Simulation summary

Cd3 Nb1 (Pm-3m) by r2SCAN meta-GGA => mass density 9.145 g/cm3, average nearest-neighbour interatomic distance 3.023 Å, lattice parameter a 4.275 Å, average distance d_avg from Cd to the 12 nearest atoms 3.023 Å [measured: a = 4.215 Å (ordered Cu3Au type)]
ordered K0.5Na0.5NbO3 (Pmma), superlattice, 2/2 stacking by HSE06 hybrid DFT => mass density 4.616 g/cm3, average nearest-neighbour interatomic distance 2.134 Å, lattice parameter a 5.598 Å, lattice constant b 3.955 Å, cell parameter along the c axis 11.18 Å, average distance d_avg from K to the 12 nearest atoms 2.811 Å [measured: K0.5Na0.5NbO3 (alloy, Amm2): density = 4.46 g/cm³ (ceramic, hot pressed, 98.9% dense)]
LaGdTa2O8 (P-1), 2 + 2 superlattice by GGA-PBEsol => mass density 8.358 g/cm3, average nearest-neighbour interatomic distance 1.995 Å, lattice parameter a 5.227 Å, lattice constant b 5.575 Å, cell parameter along the c axis 10.80 Å, average distance d_avg from Gd to the 8 nearest atoms 2.412 Å
Ag1 Au1 V1 (Cm), superlattice, 1/1 stacking by r2SCAN meta-GGA => mass density 12.09 g/cm3, average nearest-neighbour interatomic distance 2.522 Å, lattice parameter a 4.968 Å, lattice constant b 8.476 Å, cell parameter along the c axis 4.996 Å, β angle of the conventional unit cell 111.7 degrees
ordered Hf0.5Zr0.5SeTe (P3m1), superlattice, 1/1 stacking by r2SCAN+D3(BJ) => mass density 6.728 g/cm3, average nearest-neighbour interatomic distance 2.747 Å, lattice parameter a 3.872 Å, cell parameter along the c axis 12.98 Å, average distance d_avg from Zr to the 6 nearest atoms 2.794 Å, average distance d_avg from Hf to the 6 nearest atoms 2.774 Å
Ag1 Al1 Cu1 Ga1 Se2 Te2 (P2), superlattice, 2/2 stacking by HSE06 hybrid DFT => mass density 5.367 g/cm3, average nearest-neighbour interatomic distance 2.515 Å, lattice parameter a 5.980 Å, lattice constant b 11.58 Å, cell parameter along the c axis 6.087 Å, β angle of the conventional unit cell 90.40 degrees
CrTi2HfC4 (Cm) by GGA-PBEsol => mass density 7.731 g/cm3, average nearest-neighbour interatomic distance 2.107 Å, lattice parameter a 10.09 Å, lattice constant b 3.062 Å, cell parameter along the c axis 5.280 Å, β angle of the conventional unit cell 99.71 degrees
ordered Sc0.5Al0.25Ga0.25N (Pm), superlattice, 3/3 stacking by GGA-PBEsol => mass density 4.079 g/cm3, average nearest-neighbour interatomic distance 1.954 Å, lattice parameter a 5.938 Å, lattice constant b 3.341 Å, cell parameter along the c axis 14.94 Å, β angle of the conventional unit cell 90.01 degrees